First-principles data

crystal & space group & system & functional & result & experiment \\
\hline
CsTa₂O₅(OH) & Cc & - & HSE06 & calculated minimum vertical gap between the valence and conduction bands 5.39 eV; calculated SOC-corrected band gap 5.13 eV & - \\
LiPH2Se2 & C2/m & - & r²SCAN+D4 & average electron effective mass 0.50 m₀ & - \\
YBe₂B₂C & I4/mmm & - & PBEsol & V/N 10.2 Å³/atom & - \\
GaF3 & R-3c & temperature: 300 & Boltzmann equation in PET-MAD, on a structure that the potential relaxed and DFT didn't & mean lattice thermal conductivity κL at room temperature (BTE, machine learning potential) 10.88 W/(m K); κph at room temperature along the most thermally conductive direction, from the BTE using a machine learning potential (MLP) 14.35 W/(m K); lattice thermal conductivity along the least conductive direction at room temperature (BTE, machine-learned potential) 9.14 W/(m K); ratio of κL along the most conductive direction to that along the least conductive at room temperature (Boltzmann transport, ML interatomic potential) 1.57; directionally averaged lattice thermal conductivity κL of the isotopically pure crystal at room temperature from the phonon BTE with an ML potential 10.91 W/(m K); phonon ⟨Γ/ω⟩ at room temperature (MLIP, BTE) 2.0 % & - \\
Sc₂Pt₃In & P3̄m1 & - & r2SCAN & ρ 12.38 g/cm³; formation energy with respect to competing phases -3 meV atom⁻¹; energy of cohesion 5.71 eV/atom; N(EF) 0.47 per eV per atom & - \\
LaAlO₃ & I4/mcm & - & r2SCAN & ρ 6.52 g/cm³; formation energy with respect to competing phases -70 meV atom⁻¹; energy of cohesion 6.83 eV/atom & LaAlO3 (rhombohedral perovskite, R-3c): density = 6.51 g/cm³ \\
TlBa₂BiS₄ & Cm & - & HSE06 & calculated band gap Eg 1.80 eV & - \\
AsOBr & P2₁ & - & the Bethe-Salpeter equation (on r²SCAN's bands) & BSE-calculated electron–hole binding energy of the lowest-lying spin-singlet exciton 0.390 eV; energy separation from S1 to the first bright excitonic state 0.000 meV; total oscillator strength of the first bright excitonic transition 2.63 per nm³; oscillator strength of the first bright exciton along its strongest polarization direction 7.9 per nm³; energy of the lowest singlet exciton relative to the lowest triplet 326.9 meV & - \\
Ca₂PdTiO₆ & P2₁/m & - & HSE06 & calculated band gap Eg 1.82 eV & - \\
CsAgTe & P4/nmm & - & r²SCAN+rVV10 & minimum optical phonon frequency at q = 0 19 cm⁻¹; highest zone-centre vibrational frequency including the LO shift 119 cm⁻¹ & - \\
Ta₄PTe₄ & P4/mcc & element: Ta & PBEsol & Vzz(Ta) 22.73 10²¹ V/m²; tantalum quadrupole asymmetry parameter 0.22; CQ(¹⁸¹Ta) 1741.9 MHz; frequency of the uppermost line in the ¹⁸¹Ta NQR spectrum 371.5 MHz & - \\
vacancy-ordered double perovskite Rb₂PdCl₆ & - & - & r²SCAN+rVV10 & E_form -1.50 eV/atom & - \\
vacancy-ordered double perovskite Cs₂TiCl₆ & - & - & time-dependent LDA & energy of the dominant peak in the electron energy-loss spectrum from time-dependent DFT 22.7 eV & - \\
Ac₂MgO₄ & Cmce & - & PBEsol & V/N 14.5 Å³/atom & - \\
Sc₂SCl₂ & P3̄m1 & wavelength: 633, thickness: 10 & PBEsol & color coordinate b* -4; metric chroma (C*) 4; solar absorption efficiency of a flat surface 47 %; light transmittance τv for a 10-nm-thick layer 48 %; width of the spectral range with hyperbolic behavior 1.14 eV & - \\
CdGeTeO6 & P312 & - & HSE06 & calculated minimum vertical gap between the valence and conduction bands 4.35 eV; ρ 6.29 g/cm³; formation energy with respect to competing phases -47 meV atom⁻¹ & - \\
Mg₂CdAs₂ & P3̄m1 & - & HSE06 & calculated minimum vertical gap between the valence and conduction bands 1.02 eV; ρ 4.69 g/cm³ & - \\
Li₈Ta₂O₅F₄ & P2/m & - & r²SCAN+rVV10 with independent particles and HSE06's gap, at 589 nm & double refraction at 589 nm (if that is longer than the direct-gap wavelength) 0.639; refractive index at 589 nm (for photon energies below the direct gap) 2.23 & - \\
IrBr2F2 & Cmmm & - & rev-vdW-DF2 & calculated band gap Eg 0.00 eV & - \\
ZrGeSb & P4/nmm & - & PET-OMAD, Reuss's bound at 300 K (on a structure that the potential relaxed and DFT didn't) & MLIP-predicted bulk modulus (Reuss average) at room temperature 96 GPa & - \\
LuSnGe & Cmcm & - & phonons alone in PBEsol, at 300 K & electron mean free path λ (300 K) 9.6 nm & - \\
K2AgBi & Cmcm & - & r2SCAN & ion-clamped dielectric constant 7.53 & - \\
Cs₂Cu₃Se₃ & Cm & - & r²SCAN+rVV10 & V/N 28.7 Å³/atom & - \\
Y₃Se₄ & Pm3̄m & - & r2SCAN & r2SCAN electron-phonon resistivity at room temperature in the lowest-resistivity direction 31.89 uOhm cm; ρ_max/ρ_min over crystal directions in r2SCAN 1; electrical resistivity due to phonon scattering at 77 K, calculated with Ziman's formula and the r2SCAN functional 4.76 uOhm cm; phonon-limited temperature coefficient of resistivity α (r2SCAN, 300 K) 0.36 % per K; Drude momentum relaxation time at room temperature calculated with r²SCAN 11.6 fs; plasma energy ħω_p (r2SCAN) 3.64 eV & - \\